Computed values

crystal & space group & functional & bulk over shear modulus & longitudinal sound speed [km/s] & transverse sound speed [km/s] & mean sound speed [km/s] & Debye temperature [K] & minimum lattice thermal conductivity [W/(m K)] & experiment \\
\hline
GdAlO3 perovskite & Pnma & r²SCAN & 1.66 & 7.02 & 4.06 & 4.51 & 616 & 1.8 & longitudinal speed of sound 6.75 km/s (perovskite structure, polycrystal), transverse speed of sound 4.01 km/s (perovskite structure, polycrystal) \\
C16H12CdCl2N4O2 & C2/c & r2SCAN+rVV10 & 2.04 & 3.49 & 1.90 & 2.12 & 287 & 0.84 & - \\